Relaxed structures from a DFT study of C on N's site next to Zn on Al's site in AlN (P63mc)

They can include metastable forms and reference structures, such as a clean host or a free molecule. Learned potentials proposed many of the starting structures, and made any amorphous part.

A periodic cell (Al149CN149Zn), relaxed in DD-r2SCAN (23.6% exact exchange):
300
Lattice="15.468 0 0 -7.734 13.3956 0 0 0 14.8518" pbc="T T T"
Al -0.002 1.785 -0.001
Al 3.09 1.782 0
Al 6.189 1.783 0.002
Al 9.28 1.786 0
Al 12.373 1.786 -0.001
Al 4.639 4.443 0.003
Al -1.549 4.465 -0.001
Al 1.544 4.464 0
Al 7.733 4.466 0.001
Al 10.827 4.465 0
Al -0.006 7.144 0.001
Al 9.285 7.145 0.001
Al 3.075 7.154 0.003
Al 6.207 7.156 0.003
Al -4.64 9.824 0
Al -1.547 9.824 0
Al 1.545 9.827 0.001
Al 4.64 9.824 0.001
Al 7.736 9.828 0
Al -3.094 12.502 0
Al 0 12.503 -0.001
Al 3.093 12.503 0
Al 6.187 12.503 0
N -0.004 1.784 1.891
N 3.081 1.764 1.888
N 6.196 1.767 1.891
N 9.282 1.785 1.892
N 12.372 1.786 1.89
N 4.636 4.345 1.881
N -1.552 4.463 1.891
N 1.539 4.461 1.892
N 7.735 4.464 1.894
N 10.828 4.464 1.892
N -3.094 7.146 1.888
N -0.024 7.145 1.889
N 9.304 7.147 1.889
N 2.989 7.202 1.882
N 6.292 7.207 1.88
N -4.637 9.826 1.891
N -1.549 9.825 1.891
N 1.535 9.841 1.891
N 4.64 9.828 1.894
N 7.748 9.844 1.888
N -6.186 12.502 1.888
N -3.094 12.499 1.891
N -0.001 12.502 1.889
N 3.093 12.505 1.891
N 6.186 12.505 1.891
Zn 4.643 6.252 2.281
Al 1.54 0.885 2.474
Al 4.639 0.89 2.471
Al 7.738 0.887 2.474
Al 10.827 0.894 2.475
Al 13.917 0.893 2.475
Al 3.078 3.549 2.472
Al -0.007 3.569 2.475
Al 6.194 3.553 2.475
Al 9.281 3.571 2.476
Al 12.372 3.57 2.475
Al -1.557 6.25 2.474
Al 1.521 6.25 2.472
Al 7.758 6.255 2.475
Al 10.836 6.251 2.474
Al -3.093 8.93 2.473
Al -0.003 8.931 2.471
Al 3.082 8.948 2.474
Al 9.284 8.933 2.471
Al 6.202 8.953 2.474
Al -4.641 11.61 2.473
Al -1.547 11.61 2.473
Al 1.543 11.617 2.474
Al 4.639 11.613 2.475
Al 7.737 11.618 2.474
N 1.535 0.882 4.366
N 4.638 0.887 4.367
N 7.74 0.886 4.367
N 10.827 0.894 4.367
N 13.916 0.893 4.367
N 3.059 3.527 4.365
N 6.199 3.543 4.369
N -0.01 3.567 4.367
N 9.28 3.571 4.368
N 12.37 3.569 4.367
N -1.56 6.247 4.366
N 1.499 6.245 4.366
N 10.84 6.249 4.367
N 7.781 6.254 4.368
N -3.093 8.93 4.367
N -0.005 8.932 4.367
N 9.288 8.936 4.368
N 3.077 8.957 4.368
N 6.214 8.98 4.366
N -4.64 11.61 4.367
N -1.546 11.61 4.367
N 1.544 11.619 4.367
N 4.638 11.614 4.368
N 7.738 11.625 4.366
C 4.665 6.255 4.54
Al 1.535 4.458 4.95
Al -0.006 1.783 4.95
Al 3.078 1.756 4.952
Al 6.195 1.763 4.952
Al 9.281 1.786 4.951
Al 12.372 1.786 4.951
Al 4.617 4.337 4.953
Al -1.554 4.463 4.95
Al 7.733 4.468 4.95
Al 10.827 4.464 4.95
Al -3.094 7.146 4.953
Al -0.031 7.146 4.952
Al 9.311 7.15 4.953
Al 2.978 7.194 4.954
Al 6.302 7.221 4.953
Al -4.635 9.827 4.95
Al -1.55 9.826 4.95
Al 1.532 9.842 4.951
Al 4.643 9.827 4.95
Al 7.755 9.851 4.953
Al -6.186 12.502 4.953
Al -3.093 12.498 4.95
Al -0.001 12.502 4.953
Al 3.093 12.506 4.951
Al 6.186 12.505 4.95
N -0.002 1.784 6.842
N 3.091 1.78 6.844
N 6.187 1.782 6.843
N 9.28 1.786 6.842
N 12.373 1.786 6.843
N -1.549 4.465 6.842
N 1.543 4.463 6.842
N 4.637 4.454 6.842
N 7.733 4.466 6.843
N 10.827 4.466 6.842
N -3.093 7.146 6.844
N -0.004 7.145 6.843
N 3.086 7.146 6.839
N 9.288 7.147 6.845
N 6.202 7.154 6.847
N -4.638 9.825 6.842
N -1.547 9.824 6.842
N 1.544 9.825 6.843
N 4.641 9.824 6.842
N 7.74 9.829 6.845
N -6.186 12.502 6.844
N -3.093 12.501 6.842
N -0.001 12.502 6.844
N 3.092 12.503 6.842
N 6.187 12.503 6.842
Al 1.543 0.891 7.429
Al 4.64 0.89 7.428
Al 7.735 0.891 7.428
Al 10.827 0.893 7.427
Al 13.919 0.893 7.427
Al -0.005 3.569 7.426
Al 3.082 3.565 7.431
Al 6.194 3.567 7.428
Al 9.282 3.571 7.425
Al 12.372 3.571 7.427
Al -1.55 6.25 7.429
Al 1.536 6.245 7.43
Al 7.745 6.249 7.431
Al 4.645 6.252 7.412
Al 10.831 6.251 7.429
Al -3.093 8.931 7.428
Al -0.003 8.932 7.428
Al 3.094 8.94 7.428
Al 6.191 8.943 7.432
Al 9.285 8.933 7.429
Al -4.639 11.61 7.428
Al -1.547 11.609 7.428
Al 1.546 11.612 7.428
Al 4.64 11.613 7.425
Al 7.735 11.614 7.43
N 1.545 0.893 9.319
N 4.64 0.892 9.317
N 7.734 0.893 9.318
N 10.827 0.893 9.317
N 13.92 0.893 9.317
N -0.002 3.572 9.316
N 3.093 3.572 9.318
N 6.186 3.572 9.317
N 9.28 3.572 9.316
N 12.373 3.572 9.317
N -1.547 6.251 9.318
N 1.547 6.251 9.317
N 4.641 6.252 9.305
N 7.735 6.252 9.319
N 10.828 6.251 9.319
N -3.093 8.931 9.318
N -0.001 8.93 9.317
N 3.094 8.929 9.316
N 6.188 8.932 9.319
N 9.282 8.931 9.318
N -4.64 11.61 9.318
N -1.547 11.609 9.318
N 1.547 11.61 9.318
N 4.64 11.61 9.316
N 7.733 11.611 9.319
Al -0.002 1.786 9.902
Al 3.093 1.784 9.903
Al 6.186 1.785 9.902
Al 9.28 1.786 9.902
Al 12.373 1.786 9.902
Al -1.548 4.464 9.902
Al 1.544 4.464 9.902
Al 4.64 4.468 9.902
Al 7.735 4.465 9.902
Al 10.827 4.465 9.902
Al -3.094 7.145 9.903
Al -0.001 7.145 9.902
Al 3.096 7.143 9.903
Al 6.186 7.144 9.902
Al 9.283 7.146 9.903
Al -4.639 9.824 9.903
Al -1.547 9.824 9.903
Al 1.546 9.824 9.902
Al 4.64 9.825 9.902
Al 7.736 9.825 9.903
Al -6.187 12.503 9.903
Al -3.094 12.502 9.903
Al -0.001 12.502 9.902
Al 3.093 12.503 9.902
Al 6.186 12.503 9.902
N -0.002 1.786 11.792
N 3.093 1.785 11.791
N 6.186 1.786 11.791
N 9.28 1.786 11.792
N 12.373 1.786 11.792
N -1.548 4.465 11.792
N 1.545 4.464 11.79
N 4.64 4.468 11.795
N 7.734 4.465 11.79
N 10.827 4.465 11.792
N -3.094 7.145 11.792
N -0.001 7.145 11.791
N 3.096 7.143 11.795
N 6.184 7.143 11.795
N 9.281 7.145 11.791
N -4.64 9.824 11.793
N -1.547 9.824 11.793
N 1.546 9.823 11.79
N 4.64 9.825 11.79
N 7.735 9.824 11.791
N -6.187 12.503 11.792
N -3.094 12.503 11.793
N -0.001 12.502 11.792
N 3.093 12.503 11.792
N 6.186 12.503 11.792
Al 1.545 0.893 12.376
Al 4.64 0.893 12.377
Al 7.734 0.893 12.376
Al 10.827 0.893 12.377
Al 13.92 0.893 12.377
Al -0.002 3.572 12.377
Al 3.091 3.571 12.375
Al 6.188 3.571 12.375
Al 9.28 3.572 12.378
Al 12.373 3.572 12.377
Al -1.548 6.251 12.376
Al 1.545 6.25 12.375
Al 4.641 6.251 12.393
Al 7.736 6.251 12.375
Al 10.828 6.251 12.376
Al -3.094 8.931 12.377
Al 0 8.93 12.377
Al 3.093 8.932 12.376
Al 6.187 8.933 12.375
Al 9.281 8.931 12.377
Al -4.641 11.61 12.377
Al -1.547 11.61 12.377
Al 1.546 11.61 12.376
Al 4.64 11.61 12.378
Al 7.733 11.611 12.376
N 1.543 0.892 14.264
N 4.64 0.893 14.267
N 7.735 0.892 14.265
N 10.827 0.893 14.267
N 13.919 0.893 14.267
N -0.003 3.571 14.267
N 3.086 3.567 14.261
N 6.192 3.568 14.262
N 9.281 3.572 14.268
N 12.373 3.571 14.267
N -1.55 6.25 14.265
N 1.539 6.248 14.262
N 7.741 6.249 14.261
N 10.829 6.25 14.265
N 4.64 6.251 14.296
N -3.094 8.931 14.267
N -0.001 8.93 14.267
N 3.092 8.937 14.262
N 6.188 8.939 14.261
N 9.281 8.931 14.267
N -4.641 11.61 14.267
N -1.547 11.609 14.267
N 1.546 11.612 14.265
N 4.639 11.611 14.268
N 7.733 11.613 14.264
Al -6.188 12.503 14.85
Al -3.094 7.144 14.85

A periodic cell (Al149CN149Zn, charge -1, net moment 1 μB), relaxed in DD-r2SCAN (23.6% exact exchange):
300
Lattice="15.468 0 0 -7.734 13.3956 0 0 0 14.8518" pbc="T T T"
Al -0.001 1.787 0.001
Al 3.091 1.788 0.001
Al 6.187 1.788 0.001
Al 9.279 1.787 0.001
Al 12.373 1.786 0.001
Al -1.547 4.466 0.001
Al 1.549 4.468 0
Al 4.639 4.454 0.007
Al 7.729 4.468 0
Al 10.825 4.466 0.001
Al -3.095 7.144 0
Al 0 7.142 0.001
Al 9.278 7.142 0.001
Al 3.082 7.15 0.007
Al 6.196 7.15 0.007
Al -4.643 9.823 0.001
Al -1.547 9.823 0.001
Al 1.548 9.824 0.001
Al 4.639 9.819 0
Al 7.73 9.824 0.001
Al -6.189 12.503 0
Al -3.095 12.504 0.001
Al -0.001 12.503 0
Al 3.092 12.502 0.001
Al 6.186 12.502 0.001
N -0.004 1.785 1.892
N 3.081 1.765 1.888
N 6.197 1.765 1.888
N 9.282 1.785 1.892
N 12.373 1.786 1.891
N 4.639 4.342 1.86
N -1.55 4.464 1.892
N 1.542 4.463 1.891
N 7.736 4.463 1.891
N 10.829 4.464 1.892
N -3.095 7.145 1.889
N -0.025 7.145 1.888
N 9.304 7.145 1.888
N 2.985 7.206 1.859
N 6.293 7.207 1.859
N -4.639 9.825 1.891
N -1.551 9.825 1.891
N 1.533 9.844 1.888
N 4.639 9.827 1.89
N 7.745 9.844 1.888
N -6.188 12.503 1.889
N -3.095 12.499 1.891
N -0.002 12.502 1.889
N 3.093 12.506 1.892
N 6.185 12.506 1.892
Zn 4.639 6.252 2.407
Al 1.542 0.888 2.476
Al 4.639 0.894 2.472
Al 7.736 0.888 2.476
Al 10.827 0.894 2.477
Al 13.919 0.894 2.477
Al 0.001 3.574 2.477
Al 3.093 3.559 2.476
Al 6.185 3.559 2.476
Al 9.277 3.574 2.477
Al 12.373 3.571 2.477
Al -1.554 6.251 2.476
Al 1.535 6.259 2.476
Al 7.743 6.259 2.476
Al 10.832 6.251 2.476
Al -3.095 8.93 2.474
Al -0.001 8.93 2.472
Al 3.08 8.936 2.476
Al 6.198 8.936 2.476
Al 9.279 8.93 2.472
Al -4.642 11.61 2.474
Al -1.548 11.61 2.474
Al 1.543 11.615 2.476
Al 4.639 11.607 2.477
Al 7.735 11.615 2.476
N 1.538 0.883 4.368
N 4.639 0.883 4.367
N 7.74 0.883 4.368
N 10.828 0.894 4.368
N 13.918 0.894 4.368
N 3.071 3.529 4.367
N 6.207 3.529 4.367
N -0.004 3.571 4.369
N 9.282 3.571 4.369
N 12.373 3.571 4.368
N -1.561 6.25 4.368
N 10.839 6.25 4.368
N 1.498 6.254 4.367
N 7.78 6.255 4.367
N -3.095 8.931 4.367
N -0.01 8.936 4.367
N 9.288 8.936 4.367
N 3.066 8.97 4.367
N 6.212 8.97 4.367
N -4.641 11.61 4.367
N -1.549 11.61 4.367
N 1.54 11.622 4.368
N 4.639 11.613 4.369
N 7.738 11.622 4.368
C 4.639 6.251 4.523
Al -0.001 1.787 4.949
Al 9.279 1.787 4.949
Al 4.639 4.398 4.948
Al -1.548 4.465 4.949
Al 1.553 4.47 4.945
Al 7.725 4.47 4.945
Al 10.826 4.465 4.949
Al 3.034 7.178 4.948
Al 6.244 7.178 4.948
Al 4.639 9.815 4.945
Al 3.092 12.503 4.949
Al 6.186 12.503 4.949
Al 3.085 1.767 4.951
Al 6.193 1.767 4.951
Al 12.373 1.786 4.951
Al -3.095 7.145 4.953
Al -0.021 7.147 4.951
Al 9.3 7.147 4.951
Al -4.639 9.825 4.95
Al -1.551 9.825 4.95
Al 1.533 9.84 4.951
Al 7.745 9.84 4.951
Al -6.188 12.502 4.953
Al -3.095 12.499 4.95
Al -0.002 12.502 4.953
N -0.002 1.785 6.843
N 3.089 1.776 6.845
N 6.189 1.776 6.845
N 9.28 1.785 6.843
N 12.373 1.786 6.843
N -1.55 4.465 6.843
N 1.544 4.465 6.842
N 7.734 4.465 6.842
N 10.828 4.465 6.842
N -3.095 7.146 6.845
N -0.012 7.147 6.845
N 9.29 7.147 6.845
N -4.639 9.825 6.843
N -1.551 9.825 6.843
N 1.538 9.831 6.845
N 4.639 9.825 6.842
N 7.74 9.831 6.845
N -6.187 12.502 6.845
N -3.095 12.5 6.843
N -0.003 12.502 6.845
N 3.091 12.504 6.843
N 6.187 12.504 6.843
N 4.639 4.435 6.861
N 3.066 7.159 6.86
N 6.212 7.159 6.86
Al 1.544 0.891 7.428
Al 4.639 0.891 7.426
Al 7.734 0.891 7.427
Al 10.826 0.893 7.425
Al 13.92 0.893 7.425
Al -0.001 3.573 7.422
Al 3.089 3.566 7.426
Al 6.189 3.566 7.426
Al 9.279 3.573 7.422
Al 12.373 3.572 7.425
Al -1.551 6.251 7.427
Al 1.538 6.252 7.426
Al 4.639 6.251 7.373
Al 7.74 6.252 7.426
Al 10.829 6.251 7.427
Al -3.095 8.931 7.427
Al -0.004 8.932 7.426
Al 3.088 8.937 7.426
Al 6.19 8.937 7.426
Al 9.282 8.932 7.426
Al -4.641 11.609 7.427
Al -1.549 11.609 7.427
Al 1.544 11.612 7.427
Al 4.639 11.609 7.422
Al 7.734 11.612 7.427
N 1.544 0.892 9.318
N 4.639 0.891 9.317
N 7.734 0.892 9.318
N 10.827 0.894 9.317
N 13.919 0.894 9.317
N -0.004 3.571 9.314
N 3.087 3.568 9.318
N 6.19 3.568 9.318
N 9.282 3.571 9.314
N 12.373 3.572 9.317
N 1.539 6.249 9.318
N 7.739 6.249 9.318
N -1.55 6.25 9.318
N 4.639 6.251 9.29
N 10.828 6.25 9.318
N -3.095 8.931 9.319
N -0.003 8.932 9.317
N 3.091 8.937 9.318
N 6.187 8.937 9.318
N 9.281 8.932 9.317
N -4.641 11.61 9.319
N -1.548 11.61 9.319
N 1.545 11.612 9.318
N 4.639 11.613 9.314
N 7.733 11.612 9.318
Al -0.002 1.787 9.901
Al 3.092 1.785 9.9
Al 6.186 1.785 9.9
Al 9.28 1.787 9.901
Al 12.373 1.786 9.901
Al -1.548 4.465 9.901
Al 1.544 4.464 9.898
Al 4.639 4.47 9.885
Al 7.734 4.464 9.898
Al 10.826 4.465 9.901
Al -3.095 7.144 9.902
Al -0.002 7.145 9.9
Al 3.096 7.142 9.885
Al 6.182 7.142 9.885
Al 9.28 7.145 9.9
Al -4.642 9.824 9.903
Al -1.548 9.824 9.903
Al 1.545 9.824 9.9
Al 4.639 9.826 9.898
Al 7.733 9.824 9.9
Al -6.189 12.503 9.902
Al -3.095 12.503 9.903
Al -0.001 12.503 9.902
Al 3.093 12.503 9.901
Al 6.185 12.503 9.901
N -0.002 1.786 11.791
N 3.092 1.784 11.789
N 6.186 1.784 11.789
N 9.28 1.786 11.791
N 12.373 1.786 11.792
N -1.549 4.465 11.791
N 1.543 4.464 11.785
N 4.639 4.467 11.78
N 7.736 4.464 11.785
N 10.827 4.465 11.791
N -3.095 7.145 11.792
N -0.004 7.146 11.789
N 3.094 7.144 11.78
N 6.184 7.144 11.78
N 9.282 7.146 11.789
N -4.641 9.824 11.793
N -1.549 9.824 11.793
N 1.543 9.825 11.789
N 4.639 9.827 11.785
N 7.735 9.825 11.789
N -6.188 12.503 11.792
N -3.095 12.502 11.793
N -0.002 12.503 11.792
N 3.093 12.504 11.791
N 6.185 12.504 11.791
Al 1.546 0.894 12.376
Al 4.639 0.894 12.377
Al 7.732 0.894 12.376
Al 10.826 0.893 12.377
Al 13.92 0.893 12.377
Al 0 3.573 12.377
Al 3.092 3.574 12.369
Al 6.185 3.574 12.369
Al 9.278 3.573 12.377
Al 12.373 3.573 12.377
Al -1.547 6.251 12.376
Al 1.547 6.251 12.369
Al 4.639 6.251 12.38
Al 7.731 6.251 12.369
Al 10.825 6.251 12.376
Al -3.095 8.93 12.378
Al 0 8.93 12.377
Al 3.093 8.93 12.369
Al 6.185 8.93 12.369
Al 9.278 8.93 12.377
Al -4.642 11.61 12.378
Al -1.548 11.61 12.378
Al 1.546 11.609 12.376
Al 4.639 11.608 12.377
Al 7.732 11.609 12.376
N 1.543 0.892 14.264
N 4.639 0.893 14.266
N 7.735 0.892 14.264
N 10.827 0.894 14.267
N 13.919 0.894 14.267
N -0.003 3.571 14.267
N 3.086 3.568 14.252
N 6.192 3.568 14.252
N 9.281 3.571 14.267
N 12.373 3.572 14.267
N 1.539 6.248 14.252
N 7.739 6.248 14.252
N -1.55 6.25 14.264
N 4.639 6.252 14.27
N 10.828 6.25 14.264
N -3.095 8.931 14.267
N -0.002 8.931 14.266
N 3.092 8.938 14.252
N 6.186 8.938 14.252
N 9.28 8.931 14.266
N -4.642 11.61 14.267
N -1.548 11.61 14.267
N 1.545 11.612 14.264
N 4.639 11.612 14.267
N 7.733 11.612 14.264

A periodic cell (Al149CN149Zn, charge -2), relaxed in DD-r2SCAN (23.6% exact exchange):
300
Lattice="15.468 0 0 -7.734 13.3956 0 0 0 14.8518" pbc="T T T"
Al 0.001 1.788 0.002
Al 3.093 1.796 0.002
Al 6.185 1.796 0.002
Al 9.277 1.788 0.002
Al 12.373 1.786 0.002
Al -1.545 4.466 0.002
Al 4.639 4.465 0.003
Al 10.823 4.466 0.002
Al -3.095 7.143 0.002
Al 0.008 7.14 0.002
Al 3.092 7.145 0.003
Al 6.186 7.145 0.003
Al 9.27 7.14 0.002
Al -4.645 9.822 0.003
Al -1.545 9.822 0.003
Al 1.554 9.818 0.002
Al 7.724 9.818 0.002
Al -6.19 12.504 0.002
Al -3.095 12.506 0.003
Al 0 12.504 0.002
Al 3.093 12.5 0.002
Al 6.185 12.5 0.002
N 4.639 4.335 1.829
N 2.979 7.21 1.829
N 6.299 7.21 1.829
N -0.005 1.786 1.892
N 3.079 1.766 1.887
N 6.199 1.766 1.887
N 9.283 1.786 1.892
N 12.373 1.786 1.892
N -1.55 4.463 1.892
N 1.543 4.464 1.886
N 7.735 4.464 1.886
N 10.828 4.463 1.892
N -3.095 7.144 1.89
N -0.025 7.144 1.887
N 9.303 7.144 1.887
N -4.639 9.825 1.891
N -1.55 9.825 1.891
N 1.534 9.845 1.887
N 4.639 9.826 1.886
N 7.744 9.845 1.887
N -6.189 12.503 1.89
N -3.095 12.5 1.891
N -0.001 12.503 1.89
N 3.094 12.506 1.892
N 6.185 12.506 1.892
Al 1.544 0.891 2.476
Al 4.639 0.9 2.471
Al 7.734 0.891 2.476
Al 10.826 0.893 2.477
Al 13.92 0.893 2.477
Al 0.008 3.578 2.477
Al 3.108 3.573 2.475
Al 6.17 3.573 2.475
Al 9.27 3.578 2.477
Al 12.373 3.572 2.477
Al -1.55 6.252 2.476
Al 1.554 6.265 2.475
Al 7.724 6.265 2.475
Al 10.828 6.252 2.476
Al -3.095 8.929 2.474
Al 0.004 8.927 2.471
Al 3.085 8.916 2.475
Al 6.193 8.916 2.475
Al 9.274 8.927 2.471
Al -4.643 11.61 2.474
Al -1.547 11.61 2.474
Al 1.544 11.612 2.476
Al 4.639 11.599 2.477
Al 7.734 11.611 2.476
Zn 4.639 6.251 2.571
N 1.538 0.882 4.368
N 4.639 0.882 4.367
N 7.74 0.882 4.368
N 10.828 0.894 4.369
N 13.918 0.894 4.369
N 3.075 3.53 4.367
N 6.203 3.53 4.367
N -0.002 3.572 4.369
N 9.28 3.572 4.369
N 12.373 3.571 4.369
N -1.561 6.251 4.368
N 1.5 6.258 4.367
N 7.778 6.258 4.368
N 10.839 6.251 4.368
N -3.095 8.931 4.367
N -0.011 8.936 4.367
N 9.289 8.936 4.367
N 3.064 8.967 4.367
N 6.214 8.967 4.368
N -4.641 11.609 4.367
N -1.549 11.609 4.367
N 1.54 11.621 4.368
N 4.639 11.611 4.369
N 7.738 11.621 4.368
C 4.639 6.251 4.557
Al 0.001 1.788 4.948
Al 3.087 1.775 4.949
Al 6.191 1.775 4.949
Al 9.277 1.788 4.948
Al 12.373 1.786 4.95
Al -1.545 4.466 4.948
Al 1.565 4.477 4.941
Al 7.713 4.477 4.941
Al 10.823 4.466 4.948
Al -0.013 7.146 4.949
Al 9.291 7.146 4.949
Al -4.64 9.824 4.949
Al -1.55 9.824 4.949
Al 1.538 9.833 4.949
Al 4.639 9.801 4.941
Al 7.74 9.833 4.949
Al -3.095 12.501 4.949
Al 3.093 12.499 4.948
Al 6.185 12.499 4.948
Al 4.639 4.443 4.965
Al -3.095 7.145 4.952
Al 3.073 7.156 4.965
Al 6.205 7.156 4.966
Al -6.188 12.503 4.952
Al -0.002 12.503 4.952
N -0.003 1.784 6.842
N 3.086 1.768 6.845
N 6.192 1.768 6.845
N 9.281 1.784 6.842
N 12.373 1.786 6.843
N -1.551 4.465 6.842
N 1.543 4.464 6.843
N 7.735 4.464 6.843
N 10.829 4.465 6.842
N -3.095 7.147 6.844
N -0.021 7.148 6.845
N 9.299 7.148 6.845
N -4.638 9.826 6.843
N -1.552 9.826 6.843
N 1.533 9.839 6.845
N 4.639 9.827 6.843
N 7.745 9.839 6.845
N -6.187 12.502 6.845
N -3.095 12.498 6.843
N -0.003 12.502 6.844
N 3.091 12.505 6.842
N 6.187 12.505 6.842
N 4.639 4.395 6.887
N 3.031 7.18 6.887
N 6.247 7.18 6.887
Al 4.639 6.251 7.253
Al 1.543 0.89 7.426
Al 4.639 0.892 7.423
Al 7.735 0.89 7.426
Al 10.826 0.893 7.424
Al 13.92 0.893 7.424
Al 0.001 3.574 7.419
Al 3.088 3.559 7.429
Al 6.19 3.559 7.429
Al 9.277 3.574 7.419
Al 12.373 3.572 7.424
Al -1.552 6.251 7.426
Al 1.532 6.254 7.429
Al 7.746 6.254 7.429
Al 10.83 6.251 7.426
Al -3.095 8.931 7.426
Al -0.002 8.931 7.423
Al 3.083 8.941 7.429
Al 6.195 8.941 7.429
Al 9.281 8.931 7.423
Al -4.641 11.609 7.426
Al -1.549 11.609 7.426
Al 1.543 11.613 7.426
Al 4.639 11.607 7.419
Al 7.735 11.613 7.426
N 4.639 6.251 9.249
N 1.542 0.89 9.318
N 4.639 0.889 9.316
N 7.736 0.89 9.318
N 10.827 0.894 9.317
N 13.919 0.894 9.317
N -0.008 3.568 9.312
N 3.08 3.562 9.32
N 6.199 3.562 9.32
N 9.286 3.568 9.312
N 12.373 3.571 9.317
N 1.53 6.246 9.32
N 7.748 6.246 9.32
N -1.553 6.25 9.318
N 10.831 6.25 9.318
N -3.095 8.931 9.319
N -0.005 8.933 9.316
N 3.09 8.947 9.32
N 6.188 8.947 9.32
N 9.283 8.932 9.316
N -4.641 11.61 9.319
N -1.548 11.61 9.319
N 1.544 11.614 9.318
N 4.639 11.617 9.312
N 7.734 11.614 9.318
Al -0.002 1.787 9.9
Al 3.092 1.785 9.899
Al 6.186 1.785 9.899
Al 9.28 1.787 9.9
Al 12.373 1.786 9.901
Al -1.548 4.465 9.9
Al 1.542 4.463 9.895
Al 4.639 4.479 9.853
Al 7.736 4.463 9.895
Al 10.826 4.465 9.9
Al -3.095 7.144 9.903
Al -0.003 7.145 9.899
Al 3.104 7.138 9.853
Al 6.174 7.138 9.853
Al 9.281 7.145 9.899
Al -4.642 9.823 9.902
Al -1.548 9.823 9.902
Al 1.545 9.825 9.899
Al 4.639 9.828 9.895
Al 7.733 9.825 9.899
Al -6.189 12.503 9.903
Al -3.095 12.503 9.902
Al -0.001 12.503 9.903
Al 3.093 12.503 9.9
Al 6.185 12.503 9.9
N -0.003 1.786 11.791
N 3.092 1.78 11.786
N 6.186 1.78 11.786
N 9.281 1.786 11.791
N 12.373 1.786 11.792
N -1.549 4.465 11.791
N 1.539 4.462 11.78
N 4.639 4.466 11.757
N 7.739 4.462 11.78
N 10.827 4.465 11.791
N -3.095 7.145 11.793
N -0.007 7.147 11.786
N 3.093 7.144 11.757
N 6.185 7.144 11.757
N 9.285 7.147 11.786
N -4.641 9.824 11.793
N -1.549 9.824 11.793
N 1.54 9.827 11.786
N 4.639 9.831 11.779
N 7.738 9.827 11.786
N -6.188 12.503 11.793
N -3.095 12.501 11.793
N -0.002 12.503 11.793
N 3.092 12.504 11.791
N 6.186 12.504 11.791
Al 1.547 0.895 12.377
Al 4.639 0.895 12.377
Al 7.731 0.895 12.377
Al 10.825 0.893 12.378
Al 13.921 0.893 12.378
Al 0.002 3.574 12.378
Al 3.095 3.577 12.358
Al 6.183 3.577 12.358
Al 9.276 3.574 12.378
Al 12.373 3.573 12.378
Al -1.546 6.252 12.377
Al 1.551 6.252 12.358
Al 4.639 6.252 12.357
Al 7.727 6.252 12.358
Al 10.824 6.252 12.377
Al -3.095 8.93 12.379
Al 0.001 8.929 12.377
Al 3.095 8.926 12.358
Al 6.184 8.926 12.358
Al 9.277 8.929 12.377
Al -4.642 11.61 12.379
Al -1.548 11.61 12.379
Al 1.546 11.608 12.377
Al 4.639 11.606 12.378
Al 7.732 11.608 12.377
N 3.084 3.569 14.237
N 6.194 3.569 14.237
N 1.539 6.246 14.237
N 7.739 6.246 14.237
N 4.639 6.252 14.238
N 3.093 8.939 14.237
N 6.185 8.939 14.237
N 1.544 0.892 14.265
N 4.639 0.893 14.265
N 7.734 0.892 14.265
N 10.826 0.893 14.268
N 13.919 0.893 14.268
N -0.003 3.571 14.266
N 9.281 3.571 14.266
N 12.373 3.572 14.268
N -1.55 6.25 14.265
N 10.828 6.25 14.265
N -3.095 8.931 14.268
N -0.001 8.931 14.265
N 9.279 8.93 14.265
N -4.641 11.61 14.268
N -1.548 11.61 14.268
N 1.546 11.612 14.265
N 4.639 11.612 14.266
N 7.733 11.612 14.265
Al 1.555 4.471 14.848
Al 7.723 4.471 14.848
Al 4.639 9.813 14.848
